First-principles data

At the transition-state theory with Eckart tunneling on r2SCAN-D4//ωB97X-D3(BJ) level, the gas-phase abstraction Sc(Me-amd)Cp2 + CH3 → Sc(CH3NC(CH3)NCH2)Cp2 + CH4 (Me-amd: N,N'-dimethylacetamidinate) (remark: not checked against measurements) shows a log10(k∞/cm³ molecule⁻¹ s⁻¹) at 100 °C of -15.4, a log10(k∞/cm³ molecule⁻¹ s⁻¹) at 200 °C of -15.2, a log10(k∞/cm³ molecule⁻¹ s⁻¹) at 300 °C of -14.9 and a log10(k∞/cm³ molecule⁻¹ s⁻¹) at 400 °C of -14.7. At the LC-ωPBE-D3(BJ)/SMD//B3LYP-D4 level, the reaction of HF with Zn(OH)(TeH)(H2O)2 in water to give ZnF(OH)(H2O)2 and TeH2 (undissociated molecules at 1 mol/L in pure water, no explicit solvent) (remark: checked against only a few measurements; the continuum hydrates HF too weakly) shows a change in Gibbs energy on reaction at 25 °C of 17.6 kJ mol⁻¹. At the DFT-r2SCAN level, migration of the Pd interstitial in magnesia (path: the lowest for long-range travel, charge 0) (remark: not checked against measurements) shows a lowest principal value of the elastic dipole difference, saddle point minus orientation-averaged ground state (positive = expansive) of -3.4 eV, a middle principal value of the elastic dipole difference between the transition state and the orientational average of the ground state, positive for expansion of 0.3 eV and a maximum eigenvalue of the elastic dipole difference P_saddle − ⟨Pgs⟩, with ⟨ ⟩ the average over orientations (positive = expansive) of 4.7 eV. According to r2SCAN+rVV10 + harmonic transition-state theory on rescaled rev-vdW-DF2 geometries and vibrations, inward migration of oxygen at the Al/Ru-terminated (110) surface of RuAl (the most weakly bound atom of an adsorbed layer of 5.3 O atoms/nm² (4 per cell), with the others left on the surface, from its most stable site up to 2.15 Å deep to that 2.15 to 4.3 Å deep) (remark: not checked against measurements; the slab may have a lower magnetic state) has a lg(k/s⁻¹) at 200 °C of -7.8, a lg(k/s⁻¹) at 300 °C of -4.2 and a lg(k/s⁻¹) at 400 °C of -1.7. At the PBEsol on r2SCAN geometries level, Mo diffusion via vacancies in ScAl in Pm-3m, cubic (on Al's site, paired with a vacancy of Al) (remark: the same calculation in r2SCAN missed its lab check; the whole cell distorts, so it may depend on the cell's size; an upper bound) shows a diffusion activation energy at constant vacancy concentration of 2.92 eV. At the PBEsol ΔSCF on r2SCAN+rVV10 geometries level, an O atom (bonded to 3 Al of the surface) of reacted RuO4 (split into O3Ru (on Al) and O (on Al)) on pristine Al(111) (coverage 0.91 per nm²) (remark: not checked against measurements; other products may be lower) shows an O 1s binding energy shift relative to O bonded to Ru in gas-phase RuO4 (work function of the adsorbate-free surface added) of -4.08 eV. At the r2SCAN-D4//ωB97X-D3(BJ) level, the gas-phase protolysis Rh(EtCp)(cod) + HI → Rh(cod)I + EtCpH (EtCpH: 1-ethylcyclopentadiene, cod: 1,5-cyclooctadiene) (remark: the same calculation in ωB97M-V missed its lab check on transition metals' reaction enthalpies) shows a ΔH_rxn at 298 K of 52.1 kJ mol⁻¹. According to r2SCAN ΔSCF, a Ga atom (with a share of the trapped electrons; neighbours O at 1.83, 1.89 and 1.96 Å; nearest metal Zn at 2.55 Å; 1.4 Å from the defect) at an O vacancy (charge 0; the missing O was bonded to 1 Ga and 3 Zn; nearest metals Ga at 1.4 Å, Zn at 1.6 Å, Zn at 2.2 Å, Zn at 2.3 Å and Zn at 3.2 Å) in non-crystalline Ga-Zn oxide of metal composition Ga:Zn = 1:2 (remark: not checked against measurements; a learned potential made the glass) has a core-electron binding energy shift ΔCEBE of Ga 2p from the Ga mean in the defect-free film of -1.09 eV. According to r2SCAN + T-matrix and Boltzmann transport, the point defect Fe_Hf in monoclinic hafnium dioxide (charge -2, 4 unpaired electrons, no free-carrier scattering, 1e20 defects/cm³) (remark: this method missed its lab check on dopants that give free carriers; the defect's scattering is probably a little low; leaves out scattering by the defect's spin or reorientation; the host's anharmonic force constants fit less well than usual) has a defect contribution to the mean phonon scattering rate at 1.5 THz of 4.1 ns⁻¹, a defect contribution to the mean phonon scattering rate at 2 THz of 14 ns⁻¹, a defect contribution to the mean phonon scattering rate at 3 THz of 47 ns⁻¹, a defect contribution to the mean phonon scattering rate at 4 THz of 58 ns⁻¹, a defect contribution to the mean phonon scattering rate at 6 THz of 54 ns⁻¹ and a defect contribution to the mean phonon scattering rate at 8 THz of 89 ns⁻¹. At the DFT-r2SCAN level, an O vacancy near the interface of HfO2/SiO2 on Si(001) (model 2) (0.1 Å into the amorphous SiO2 from interface 3, the second interface of SiO2 with HfO2, at a site bonded to 1 Hf + 1 Si, Fermi level at the VBM of Si, against O2 molecules) (remark: one site in one model; a nearby site is lower; a lower state of another sort isn't counted; includes a wider rearrangement of the stack; not converged with the cell's size; not checked against measurements) shows a defect formation energy in charge state +2 of 5.38 eV. At the RPBE ΔSCF on r2SCAN+rVV10 geometries level, a Cl atom (bonded to 3 W of the surface; one of 3 alike) of reacted WOCl4 (split into ClOW (on W) and 3 × Cl (on W)) on pristine W(110) (coverage 0.88 per nm²) (remark: not checked against measurements; other products may be lower) shows a Cl 2p3/2 binding energy shift relative to Cl bonded to W in gas-phase WOCl4 (work function of the adsorbate-free surface added) of -1.63 eV. According to r2SCAN+rVV10, the band of the Si-N stretch of NH2 bonded to Si (mixed with the motion of the slab's own bonds; 7 modes per cell) at the reacting site before the step N-H* + HfCl4 → N-HfCl3* + HCl on α-cristobalite SiO2(101) with 4.9 NH2 per nm² (1.6 nm² cell) (remark: such values missed their lab check in r2SCAN+rVV10; one of several forms of this termination) has an ω_harm (intensity-weighted mean) of 900 cm^-1 and a harmonic frequency with H replaced by D of 857 cm^-1. At the optB86b-vdW on r2SCAN geometries level, the point defect Y_Ni in trinickel silicide in Pm-3m, cubic (remark: not checked against measurements) shows a heat of solution of yttrium (references: bulk Y and bulk Ni) of 1.94 eV. At the DFT-r2SCAN level, Al-substituting Ni at the [001] symmetric tilt Σ5 (310) grain boundary in CsCl-type RhAl (one solute atom per 0.84 nm²) (remark: not checked against measurements) shows a lowest segregation energy, referenced to a substitutional site in bulk RhAl (negative values favour segregation) of -0.35 eV. At the r2SCAN ΔSCF on r2SCAN+rVV10 geometries level, a surface Zn atom (bonded to 5 O, and to Cl of the adsorbate; 0.9 Å below the adsorbate-free surface's top heavy atom) beside intact adsorbed AlCl3 on hydroxylated wurtzite ZnO(0001), with 5.6 bridging OH per nm² (coverage 0.92 per nm²) (remark: its lab check passed, but had no case like this; the slab has an unscreened polarization field; partly dissociated, with a bond stretched by over 18%; the slab's own field lowers the top's lines by roughly 0.2 eV against the substrate's; at best metastable, as a reacted form is lower; a bond of the surface opens) shows a zinc 2p3/2 core-electron binding energy shift (ΔCEBE) from the same level in the substrate of 0.08 eV and an initial-state component of the Zn 2p3/2 binding energy shift with respect to the substrate line of -0.34 eV. According to LAK on r2SCAN geometries, an O atom (bonded to 1 In, 1 Ga and 1 Zn; 2.95 Å from the defect) at an O vacancy holding one H (charge -1; as H on metal; the missing O was bonded to 2 In, 1 Ga and 1 Zn; nearest metals In at 2.0 Å, In at 2.2 Å, Zn at 2.5 Å, Ga at 3.0 Å and Zn at 3.1 Å) in a-InGaZnO (In:Ga:Zn = 2:1:3) (remark: such values missed their lab check; a learned potential made the glass; metals trap two of the electrons, and in HSE06 such forms are almost never as stable as charge +1) has a ¹⁷O quadrupolar coupling constant C_Q of 5.05 MHz. At the LAK on r2SCAN geometries level, an O atom (bonded to 3 In; 2.81 Å from the defect) at two interstitial H from a split H2 (charge 0; as one H on metal and a hydroxyl; the metals nearest to either H are In at 1.9 Å, In at 2.1 Å, In at 2.6 Å, In at 2.6 Å and In at 3.1 Å) in am-In2O3 (remark: such values missed their lab check; a learned potential made the glass; includes a lasting rearrangement of the glass) shows a ¹⁷O quadrupolar coupling constant C_Q of 2.49 MHz. At the r2SCAN+rVV10 level, a free-standing SnO2(110) thin film (rutile, P42/mnm, 4 cation layers) (2×1 cell, with 1 × (O replaced by 2 F) on each face per 43 Å² cell) (remark: not checked against measurements) shows an average cation Bader charge in cation layer 1 from the surface (averaged over both surfaces) of 2.59 e and an average cation Bader charge in cation layer 2 from the surface (averaged over both surfaces) of 2.60 e. According to DFT-r2SCAN, an O atom (bonded to 3 Ga; 3.58 Å from the defect) at an O vacancy holding one H (charge -1; as H on metal; the missing O was bonded to 3 Ga; nearest metals Ga at 1.6 Å, Ga at 1.7 Å, Ga at 2.2 Å, Ga at 3.2 Å and Ga at 3.3 Å) in non-crystalline Ga-Zn oxide of metal composition Ga:Zn = 5:1 (remark: not checked against measurements; a learned potential made the glass; metals trap two of the electrons; without the cell's charged background, about 0.2 eV higher per unit of positive charge; with the core hole its sign may differ) has an initial-state contribution to the O 1s binding energy shift from the average over O atoms in the defect-free film of -0.28 eV and an O 1s BE shift (initial state only, same atom, defective minus pristine) of -0.07 eV. At the HSE06-D3(BJ)//r2SCAN+rVV10 level, the reaction Ga* + Cl* + Hdmae(g) → Ga(dmae)* + HCl(g) (dmae = 2-dimethylaminoethoxide) at a top Ga atom (originally bonded to 3 N and 2 Cl) on GaN(0001) with 0.75 ML Cl (relative to top-layer Ga) (1.05 nm² cell) (remark: not checked against measurements; the polar slab has an unscreened field) shows a reaction energy of the ligand uptake step of 0.23 eV. At the DFT-r2SCAN level, missing O atom with 2 H atoms added, near the boundary of monoclinic HfO2(001) on amorphous SiO2 (1.5 Å into the monoclinic HfO2 from interface 1) (remark: one site in one model; a lower state of another sort isn't counted; not checked against measurements) shows a binding energy of 2 H relative to free atoms (positive = bound), in charge state +2 before and after of 6.22 eV and a binding energy (positive if bound) relative to 2 free H atoms (Fermi level at mid-gap of monoclinic HfO2) of 6.22 eV. At the optB88-vdW//rev-vdW-DF2 level, the reaction MoOBr* → MoO* + Br* on Si-terminated Mo5Si3(110) (remark: the same calculation in rev-vdW-DF2 missed its lab check; the barrier may be too low, as DFT didn't follow the whole path) shows an activation energy (Ea) relative to the adsorbed reactant state of 1.18 eV. At the PBEsol ΔSCF on r2SCAN+rVV10 geometries level, a surface Ga atom (bonded to 3 As, and to C of the adsorbate; 0.3 Å below the adsorbate-free surface's top heavy atom) beside intact adsorbed MgCp2 on clean GaAs(110) slab (coverage 0.74 per nm²) (remark: its lab check passed, but had no case like this; partly dissociated, with a bond stretched by over 18%; its calibration, in a metal, may not carry over) shows a binding energy Eb of the gallium 2p3/2 level with respect to the vacuum level of the surface without adsorbates (calibrated to one measured line) of 1121.60 eV. At the BEEF-vdW on rev-vdW-DF2 geometries level, an ordered monolayer of the sulfonic acid C10H5F17O3S (R-SO3H → RSO3* + H*, R = 1H,1H,2H,2H-perfluorodecyl, H* on a surface anion) on bare α-Al2O3(1-102) (3.08 molecules per nm², 3 per cell) (remark: this kind of calculation missed its lab check; such changes were mostly too negative) shows a Φ_coated − Φ_uncoated (step in E_vac at zero band bending) of 0.70 eV.